{"formula": "Cs3BrI2", "sg": "Cmmm", "xc": "DFT (PBEsol)", "remark": "without LO-TO splitting", "highest Γ-point phonon frequency [cm^-1]": 73}
{"formula": "In4GaSb5", "sg": "R3m, No. 160", "xc": "DFT (PBE)", "remark": "without LO-TO splitting", "highest Γ-point phonon frequency [cm^-1]": 193}
{"formula": "Pt2SiGe", "sg": "Pmc21, No. 26", "xc": "DFT (PBE)", "remark": "without LO-TO splitting", "highest Γ-point phonon frequency [cm^-1]": 374}
{"formula": "CdHg2Zn2Te5", "sg": "Cm, No. 8", "xc": "Stillinger-Weber (force field)", "remark": "without LO-TO splitting", "highest Γ-point phonon frequency [cm^-1]": 265}
{"formula": "BaNi2PAs", "sg": "I4mm, No. 107", "xc": "PET-OMat-S (machine-learned potential)", "remark": "without LO-TO splitting", "highest Γ-point phonon frequency [cm^-1]": 322}
{"formula": "GaAlSb2", "sg": "Cm", "xc": "PET-OMat-S (machine-learned potential)", "remark": "without LO-TO splitting", "highest Γ-point phonon frequency [cm^-1]": 220}
{"formula": "HfTiGe2Si2", "sg": "F222, No. 22", "xc": "DFT (PBEsol)", "remark": "without LO-TO splitting", "highest Γ-point phonon frequency [cm^-1]": 342}
{"formula": "Sn2Si3C2Ge3", "sg": "R3m, No. 160", "xc": "DFT (LDA)", "remark": "without LO-TO splitting", "highest Γ-point phonon frequency [cm^-1]": 722}
{"formula": "CuZnSe2", "sg": "R3m, No. 160", "xc": "DFT (PBE)", "remark": "without LO-TO splitting", "highest Γ-point phonon frequency [cm^-1]": 203}
{"formula": "Mn2FeGe", "sg": "Ama2", "xc": "PET-OMat-S (machine-learned potential)", "remark": "without LO-TO splitting", "highest Γ-point phonon frequency [cm^-1]": 299}
{"formula": "GeBi2S2Te2", "sg": "R3m, No. 160", "xc": "DFT (LDA)", "remark": "without LO-TO splitting", "highest Γ-point phonon frequency [cm^-1]": 241}
{"formula": "Li2Ag", "sg": "R3m, No. 160", "xc": "MACE-MPA-0 (machine-learned potential)", "remark": "without LO-TO splitting", "highest Γ-point phonon frequency [cm^-1]": 323}
{"formula": "Ta2WMo2", "sg": "C2/m, No. 12", "xc": "EAM (force field)", "remark": "without LO-TO splitting", "highest Γ-point phonon frequency [cm^-1]": 241}
{"formula": "PtCuAl3", "sg": "P3m1, No. 156", "xc": "PET-OMAD-S (machine-learned potential)", "remark": "without LO-TO splitting", "highest Γ-point phonon frequency [cm^-1]": 362}
{"formula": "Ni3Ga2Sn2", "sg": "C2/m", "xc": "PET-OMat-S (machine-learned potential)", "remark": "without LO-TO splitting", "highest Γ-point phonon frequency [cm^-1]": 264}
{"formula": "Ga3Sc2AlN6", "sg": "P31m, No. 157", "xc": "DFT (PBEsol)", "remark": "without LO-TO splitting", "highest Γ-point phonon frequency [cm^-1]": 714}